First-principles data

[HSE] Si, S on a lattice site paired with C on a lattice site, charge +1, spin 1/2, about C3v symmetry, nucleus: Si with 4 Si at 2.35 to 2.37 Å, 3.37 Å from the atom with the most spin, mean of 3 alike (remark: sensitive to the k-mesh; rough, as it's sensitive to the k-mesh; the isotropic part lacks core polarization): ²⁹Si isotropic hyperfine coupling constant = -34.0 MHz, ²⁹Si anisotropic HFCC A_aniso (A∥ = A_iso + 2A_aniso) = -6.30 MHz